First-principles data

NiBi2 (C2/m), r²SCAN geometry, b < c < a setting | LAK + Boltzmann transport with a constant mean free path (remark: the same calculation in r2SCAN missed its lab check; the mean Hall coefficient's sign depends on the scattering that is assumed) | 295 K ordinary Hall coeff. (low field, avg. over directions, − for electrons, + for holes): -1.36 ×10⁻¹⁰ m³/C